* NZr (Fm-3m, cubic), Cd substituting for Zr (Cd_Zr): r²SCAN Bader charge of Cd 1.06 e, magnetic moment of Cd 0 μB, relaxation volume 2.5 Å³, shortest Cd-N distance 2.36 Å
* NTa (P-6m2, hexagonal), Cd substituting for N (Cd_N): r²SCAN (remark: a structure wasn't relaxed in its final electronic state) Bader charge of Cd -0.70 e, magnetic moment of Cd 0.33 μB, relaxation volume 19.1 Å³, shortest Cd-Ta distance 2.42 Å, shortest Cd-N distance 2.96 Å
* CTa (Fm-3m, cubic), Cd substituting for Ta (Cd_Ta): r²SCAN Bader charge of Cd 0.99 e, magnetic moment of Cd 0 μB, relaxation volume 4.6 Å³, shortest Cd-C distance 2.33 Å
* NTi (Fm-3m, cubic), vacancy-mediated migration of Cd, substitutional on the Ti site, paired with V_Ti: r²SCAN Bader charge of Cd (at the transition state) 1.11 e, magnetic moment of Cd (at the transition state) 0 μB, relaxation volume (at the transition state) 10.6 Å³, shortest Cd-N distance (at the transition state) 2.18 Å